[r²SCAN] orthorhombic FeZnMg6O8 (Cmmm, orthorhombic): mean spins with what they induce (Fe) = 3.9 μB
[r2SCAN+U] LiMnAs2O7 (P1): mean spins with what they induce (Mn) = 4 μB